skutterudite Os4EuSb12 by r²SCANh (remark: in its own antiferromagnetic order) -> net magnetic moment 0.00 μB/atom; vs observed: saturation moment per atom 0.353 μB (filled skutterudite, single crystal, printed per Eu)
CeCo3B2 (P6/mmm) by vdW-DF-cx -> net magnetic moment 0.00 μB/atom